First-principles data

When a sheet of BiSbSTe2 (two layers, turned 180°, Te over Te) is calculated with PBE+D3(BJ) (remark: doubtful), the electron affinity is 4.29 eV.
We ran r²SCAN on ZrSnSe2S2 in P3m1 (4 + 4 superlattice) and found that its mean electron mass is 0.50 m_e.
We ran optB88-vdW on a freestanding sheet of AlInO3 (two layers, turned 180°, O over O) (remark: doubtful) and found that its work function is 8.24 eV.
We ran MACE-MPA-0 (machine-learned potential) on trigonal Ga2InScO6 in P-3m1 (1 + 1 superlattice) and found that its elastic Debye temperature is 534.0 K.
We ran LDA on a freestanding sheet of niobium(IV) selenide (two layers, turned 180°, Se over a hollow) and found that its density of states within about 0.2 eV of the Fermi level is 0.845 states/eV per atom and its binding energy of the two layers is 0.360 J/m².
We ran GGA-PBEsol on a freestanding sheet of HgGeSe2 (two layers, turned 180°, Se over a hollow) and found that its calculated band gap is 0.00 eV.
We ran LDA on a sheet of SnSTe (two layers, parallel, Te over S) (remark: doubtful) and found that its work function is 5.71 eV.
We ran LDA on a freestanding sheet of WSeTe (two layers, turned 180°, Te over Se) (remark: doubtful) and found that its electron affinity is 4.41 eV.
When a freestanding sheet of platinic oxide (two layers, parallel, O over a deeper O) is calculated with PBE+D3(BJ), the electron affinity is 5.45 eV.
We ran MACE-MPA-0 (machine-learned potential) on tetragonal ZnMgO2 in P-4m2 and found that its energy of formation is -2.17 eV/atom.
We ran LDA on orthorhombic Pd2AuAgLi2O4 in Pmm2 (2 + 2 superlattice) (remark: doubtful: the gap is so narrow that the bands may be inverted) and found that its mean electron mass is 0.83 m_e.
When a sheet of SnBiSbTe4 (two layers, turned 180°, Te over Sb) is calculated with PW91, the calculated smallest direct gap is 0.506 eV.
When SrBaHfZrO6 in P4mm (1 + 1 superlattice) is calculated with r²SCAN, the volume is 14.4 Å³/atom.
When orthorhombic CdLaLiSbAs in Pmmm (1 + 1 superlattice) is calculated with r²SCAN, the mean distance from Sb to its 5 nearest neighbours is 2.886 Å.
When monoclinic Zr2GeSiO8 in Pm is calculated with GGA-PBEsol, the density is 5.340 g/cm³, the mean distance to the nearest neighbour is 1.905 Å, the lattice constant a is 4.544 Å, the lattice constant b is 3.042 Å, the lattice constant c is 9.249 Å and the β of the conventional cell is 90.48 °.
When trigonal SnZrSSe3 in P3m1 (1 + 1 superlattice) is calculated with PBE+D3(BJ), the hole mass (harmonic mean over directions) is 0.510 m_e.
When monoclinic SbAsS2I2 in P21/m (2 + 2 superlattice) is calculated with PET-OMat-S+D3(BJ) (machine-learned potential), the highest zone-centre vibration of the computed cell is 358.2 cm⁻¹.
When a freestanding sheet of indium sesquitelluride (two layers, parallel, Te over Te) is calculated with rVV10, the density of states within about 0.2 eV of the Fermi level is 0.453 states/eV per atom.
When Cd4TeSSe2 in P2/m (2 + 2 superlattice) is calculated with PET-OMat-S (machine-learned potential), the volume is 25.5 Å³/atom.
We ran GGA-PBE on FeCo2 in P-6m2 and found that its energy of formation is 0.07 eV/atom.
When a freestanding sheet of moly disulfide (two layers, parallel, S over S) is calculated with r2SCAN+rVV10, the ionization energy is 5.90 eV.
We ran PBE+rVV10L on Li2Cu2TiS4 in Cm (2 + 2 superlattice) (remark: doubtful) and found that its hole mass (harmonic mean over directions) is 1.779 m_e.
When MnCrNi2As2 in Pmm2 (1 + 1 superlattice) is calculated with GGA-PBEsol, the mean distance from Cr to its 9 nearest neighbours is 2.629 Å.
We ran GGA-PBE on orthorhombic CoFeB2 in Pmn21 and found that its volume is 7.9 Å³/atom.
We ran revPBE on NbReP2 in Pmm2 and found that its density of states within about 0.4 eV of the Fermi level is 0.478 states/eV per atom.
We ran MACE-MPA-0+D3(BJ) (machine-learned potential) on a freestanding sheet of cadmium diiodide (two layers, parallel, I over Cd) and found that its binding energy of the two layers is 0.204 J/m².
When monoclinic Zn2Mg2S2SeTe in Pm (1 + 1 superlattice) is calculated with SCAN (remark: doubtful: it includes the strain energy of another functional's geometry), the energy of formation is -1.07 eV/atom.
When tetragonal Al2GaTiSb2As2 in P-4m2 (2 + 2 superlattice) is calculated with r²SCAN (remark: doubtful), the density of states within about 0.4 eV of the Fermi level is 0.275 states/eV per atom and the spin polarisation near the Fermi level is 91.61 %.
When trigonal WMoTi2Se2S2 in P3m1 (1 + 1 superlattice) is calculated with PET-OMAD-S (machine-learned potential), the energy of formation is -0.76 eV/atom.
When ZrTiGe2 in Pmma is calculated with GGA-PBEsol, the density of states within about 0.4 eV of the Fermi level is 0.544 states/eV per atom.
When orthorhombic Ni2Pt2Co2FeMn in Pmmm (1 + 1 superlattice) is calculated with BLYP, the energy of formation is -0.16 eV/atom.
We ran r2SCAN+rVV10 on a freestanding sheet of zirconium disulphide (two layers, parallel, S over a deeper S) and found that its ionization energy is 6.70 eV.